Calculations on Ba₂In₂Se₅ (space group Pbca) (structure relaxed with r2SCAN+rVV10) with r²SCAN with spin-orbit coupling yield a calculated minimum vertical gap between the valence and conduction bands of 1.87 eV. Calculations on F₅Mo (space group C2/m) with r²SCAN+U+rVV10 yield a magnetic moment of 0.00 μB per atom. With DFT-HSE06, we obtain for KNbO3 (space group Pm-3m) a rigidity modulus μ of the isotropic aggregate of 130 GPa, a polycrystalline Young's modulus E of 320 GPa, a Poisson's ratio (polycrystalline average) of 0.236, an elastic modulus C11 of 436 GPa, an elastic modulus C12 of 85.4 GPa and an elastic modulus C13 of 85.4 GPa. In the lab, it shows a C11 of 255 GPa (cubic, high-temperature cubic phase) and a C12 of 80 GPa (cubic perovskite). Calculations on Ba₂InSmTe₅ (space group Cmc2₁) (structure relaxed with r2SCAN+rVV10) with CAM-B3LYP (remark: 4f levels left out) yield a calculated minimum vertical gap between the valence and conduction bands of 3.71 eV.